Calculated properties

| compound | space group | system | method | remark | result |
|---|---|---|---|---|---|
| ordered Hf0.5Zr0.5O2 | #7 | Al-Y pair (Al_Zr–Y_Hf), ordered phase of the alloy, minimum-energy defect configuration at each q | r2SCAN | not checked against measurements | lowest principal value of the force dipole tensor at defect charge q = 0 (positive when it dilates the crystal) 3.9 eV; second-largest principal component of the elastic dipole tensor for charge state 0 (positive if the defect expands the lattice) 10.9 eV; highest principal component of the elastic dipole tensor, P_max (charge state 0, positive for expansion of the host) 11.7 eV |
| Mo-doped Σ9 (114)[1-10] symmetric tilt grain boundary in fcc Rh | - | occupying Rh lattice sites, 3.26 solutes per nm² | r2SCAN + Landauer transport | this method missed its lab check on pure metals' clean boundaries; may not be converged | solute-induced increase in specific grain boundary resistance 0.074 fΩ m²; resistance-area product 0.484 fΩ m²; average electron reflection coefficient 53.4 %; Landauer conductance per unit cross-sectional area 1.103 ×10¹⁵ S/m² |
| gas-phase dissociative electron attachment e⁻ + CoCp(CO)(NMe3) → CoCp(NMe3)⁻ (as loosely held pieces) + CO | - | - | B2GP-PLYP-D3(BJ)//ωB97X-D3(BJ) | not checked against measurements; a ground state's spin is unsure; spin-contaminated | minimum energy thermochemically required for the reaction at 0 K 1.19 eV |
| polar orthorhombic (Pca21) Hf0.5Zr0.5O2 with Be on 3.12% of the cation sites and compensating vacancies on 1.56% of the O sites | - | (111) film at -2% biaxial strain, one quasi-random Zr16Hf15BeO63 cell, uniform polarization reversal through the tetragonal structure | r2SCAN+rVV10 | not checked against measurements; the tetragonal structure is distorted | polarization switching barrier 36.8 meV per formula unit; E_reversed − E_initial (dopants fixed in place) 19.0 meV per formula unit; switched charge density along c divided by two (Ps) 45.7 μC/cm²; out-of-plane component of the spontaneous polarization (Ps) 27.3 μC/cm² |
| an extra La atom in amorphous SiOₓ with x = 1.75 | - | charge +3, Fermi level at mid-gap, mean over cells' lowest sites | r2SCAN | not checked against measurements; the glass is a bond-switching model | solution energy relative to bulk La 1.99 eV; solution energy referenced to the isolated La atom -1.94 eV |
| zinc-blende InP | F-43m | N on P's site next to S on P's site, charge +1, Cs symmetry, local vibrational mode: the highest of 3, mainly a stretch of In-N | r2SCAN | - | harmonic wavenumber shift Δν for ¹⁵N-for-¹⁴N substitution at the defect's nitrogen atom -14.6 cm^-1 |
| α-cristobalite SiO2(101) with 4.9 Si-H per nm² | - | O atom (in C2H5O2; bonded to C, and to Si of the surface) of reacted acetic acid (turned into C2H5O2 (with H from the slab, on Si)), coverage 0.61 per nm² | r2SCAN ΔSCF on r2SCAN+rVV10 geometries | not checked against measurements; other products may be lower | chemical shift ΔEb of the oxygen 1s binding energy relative to oxygen bonded to carbon in AcOH vapour -0.59 eV; initial-state contribution to the oxygen 1s chemical shift from oxygen bonded to carbon in AcOH vapour 0.56 eV; core-hole screening part of the O 1s CLS relative to O bonded to C in an isolated AcOH molecule -1.15 eV |
| (100) face of bare copper | - | ordered monolayer of the thiol C7H8S (R-SH → RS* + ½ H2, R = benzyl), 2-molecule cell, 5.26 molecules/nm² | rev-vdW-DF2 | this kind of calculation missed its lab check; without the metal adatoms that real thiolates bind; such tilts were far too large | average tail tilt angle from the surface normal 17 degrees |
| zincite (ZnO) | - | Sn-vacancy pair (Sn_Zn–Vac_Zn), lowest-energy structure taken separately for each charge | HSE06 | not checked against measurements | lowest principal value of the defect elastic dipole, q = +1, Fermi energy at the valence-band maximum (expansion positive) 4.3 eV; elastic dipole tensor, middle principal component, q = +1, EF at VBM, positive if the defect expands the lattice 12.5 eV; P1 in the +1 charge state for EF = Ev (elastic dipole principal values ordered P1 ≥ P2 ≥ P3, positive for dilatation of the crystal) 12.7 eV |
| bare Pt(111) | - | ordered monolayer of the phosphonic acid C8H19O3P (R-PO(OH)2 → RPO3* + H2, R = octyl), 4.28 molecules per nm², 2 per cell | rev-vdW-DF2 | this kind of calculation missed its lab check | monolayer thickness (top atom of the uncoated surface to top atom of the molecules, excluding H) 10.7 angstrom |
| ordered Mg0.125Zn0.875Se | #216 | Ge-on-Mg substitution, chemically ordered alloy | r2SCAN | - | number of unpaired electrons per defect of charge +2 0.0; number of unpaired electrons per defect of charge +1 1; number of unpaired electrons per defect of charge 0 0.0; μ_Ge in the PAW sphere at defect charge state q = +1 0.17 μ_B |
| rutile SnO2 | - | Nb-Zn pair (Nb_Sn–Zn_Sn), charge +1, spin 1, about C1 symmetry, nucleus: Zn with 4 O at 1.93 to 2.22 Å, part of the defect, 2.32 Å from the atom with the most spin | HSE06 | - | CQ(⁶⁷Zn) 24.3 MHz; asymmetry of the EFG tensor 0.41; net spin within the atom's Voronoi cell -0.004 electrons; site-projected net spin of s character (PAW sphere) -0.003 electrons; integrated p spin density inside the atomic PAW sphere -0.005 electrons; d-orbital spin population in the atom's PAW sphere 0.006 electrons |
| Ga substituting for one Si atom at a depth of 5.6 Å in Si-terminated ZrSi2(021) | - | lattice parameters c < a < b | RPBE on rescaled rev-vdW-DF2 geometries | the same calculation in rev-vdW-DF2 missed its lab check on pure metals | substitution energy of Ga for Si (Ga referenced to gas-phase GaH3 minus 3/2 H2, Si to solid Si) -0.85 eV |
| Nb substituting for one Si atom at a depth of 1.9 Å in Si-terminated PtSi(011) | - | crystal axes b, a, c in order of increasing length | RPBE on rescaled rev-vdW-DF2 geometries | the same calculation in rev-vdW-DF2 missed its lab check on pure metals | substitution energy of Nb for Si relative to bulk Nb and bulk Si 1.71 eV; energy of the impurity at this site relative to the same kind of site 5.1 Å deep (negative means more stable here) -0.09 eV |
| Si2CN4 | #41 | Mo-on-C substitution | r2SCAN with HSE06 band edges | such peaks were too low in GaN | emission peak energy for radiative hole capture in charge state -1 1.76 eV |
| SiH2I2(ads) → SiH2I(ads) + I(ads) on iPr-amd-precovered (1.3 nm⁻²) Co/Si-terminated CoSi(100) | - | 1.56 nm² cell, iPr-amd: N,N'-diisopropylacetamidinate | harmonic transition-state theory on optB88-vdW//rev-vdW-DF2 | the same calculation in rev-vdW-DF2 missed its lab check on clean surfaces' barriers | log10 of the forward rate constant in s⁻¹ at 200 °C 6.9; log10 of the forward rate constant in s⁻¹ at 300 °C 8.0; log10 of the forward rate constant in s⁻¹ at 400 °C 8.7; log10 of the reverse reaction rate per site in s⁻¹ at unit coverages and 300 °C -0.6; log10 of the reactive sticking coefficient at 300 °C, neglecting site blocking by the layer 0.0 |
| wurtzite AlN | P63mc | Ge on Al's site next to Y on Al's site, charge 0, spin 1/2, about C1 symmetry, nucleus: Al with 4 N at 1.83 to 1.91 Å, 3.19 Å from the atom with the most spin | HSE06 | this charge is never the stable one | quadrupole coupling constant CQ(²⁷Al) 3.34 MHz; asymmetry of the EFG tensor 0.88; net spin within the atom's Voronoi cell 0.009 electrons; site-projected net spin of s character (PAW sphere) 0.001 electrons; integrated p spin density inside the atomic PAW sphere 0.002 electrons; d-orbital spin population in the atom's PAW sphere 0.002 electrons |
| interstitial indium near the interface between amorphous HfO2 and the underlying amorphous InGaZn4O7 | - | 6.0 Å into the amorphous HfO2 from interface 1, bonded to 6 O at charge +3, bonded to 1 Hf + 3 O at charge +1, Fermi level at the VBM of amorphous InGaZn4O7, against tetragonal In | HISS | one site in one model; a hybrid's energy for a metal is a doubtful reference; not checked against measurements | defect formation energy in charge state +3 -9.56 eV; defect formation energy in charge state +1 -0.91 eV |
| cubic Y2O3 | - | Sb-on-Y substitution, lowest-energy structure taken separately for each charge | HSE06 | not checked against measurements | E_f(strained) − E_f(unstrained) for q = -2 at EF = E_VBM, hydrostatic ΔV/V0 = -1.5% 201 meV; E_f(strained) − E_f(unstrained) for q = -2 at EF = E_VBM, hydrostatic ΔV/V0 = +1.5% -202 meV; E_f(ε) − E_f(0) for charge state q = -2 with EF at the VBM, biaxial strain ε = -2% in the (001) plane, most favorable orientation 166 meV; E_f(ε) − E_f(0) for charge state q = -2 with EF at the VBM, biaxial strain ε = +2% in the (001) plane, most favorable orientation -440 meV; strain-induced shift in formation energy for the lowest-energy defect orientation, uniaxial stress along [110], -1% strain, q = -2, EF = E_VBM 12 meV; strain-induced shift in formation energy for the lowest-energy defect orientation, uniaxial stress along [110], +1% strain, q = -2, EF = E_VBM -88 meV |
| cleavage of ZrHI3* into ZrI3* + H* on a D0₂₃ ZrAl3(110) slab terminated by Al | - | - | rev-vdW-DF2 | - | Zr–H distance in the transition state, breaking bond 2.88 angstrom; imaginary frequency of the transition state (magnitude, rigid slab) 277 cm^-1; net adsorbate charge at the transition state from Bader analysis -1.29 e; zero-point energy contribution to the forward activation barrier -0.06 eV |
| Si-rich hydrogenated amorphous silicon nitride (a-SiN:H, 13 at.% H, Si52N56H16 supercell) | - | reaction Si-H + H2 → Si-H + H2 of one molecule with one Si-H bond, typical Si–H bond (1.46 Å), Si coordinated by 1 H + 2 N + 1 Si, leaving H bonded to 1 Si | r2SCAN+rVV10 | the glass is a bond-switching model; an exchange, so it measures only a rearrangement of the glass | reaction zero-point correction ΔZPE (vs. free gas and empty glass, by-product outgassed) 0.00 eV |
| gaseous Se(iPr) | - | name: isopropylselenium | binary-encounter-Bethe (BEB) theory on G0W0 levels//ωB97X-D3(BJ) | not checked against measurements | total electron impact ionisation cross-section at 10 eV 0.334 Å²; total electron impact ionisation cross-section at 12 eV 1.11 Å²; total electron impact ionisation cross-section at 15 eV 2.69 Å²; total electron impact ionisation cross-section at 20 eV 5.77 Å²; total electron impact ionisation cross-section at 30 eV 10.0 Å²; total electron impact ionisation cross-section at 50 eV 13.0 Å² |
| GeTe | #160 | polar rhombohedral phase, uniaxial tensile stress along [2-1-13], lateral stresses relaxed | RPBE | - | true stress in tension at 1% strain 0.17 GPa; true stress in tension at 2.5% strain 0.40 GPa; true stress in tension at 5% strain 0.61 GPa; true stress in tension at 6.2% strain 0.68 GPa; true stress in tension at 7.5% strain 0.72 GPa; true stress in tension at 8.7% strain 0.72 GPa |
| monoclinic ZrO2 | P21/c | N on O's site, on the O site with 3 Zr neighbours at a mean 2.09 Å, net spin 1 μB at charge +4 and 0 μB at charge +3, in a metastable form at charge +3 | HSE06 | it has rearranged away from the named sites; one charge is never the lowest (negative U) | ΔQ (+4/+3) 2.81 amu^½ Å; maximum atomic displacement between charge states +4 and +3 0.33 angstrom |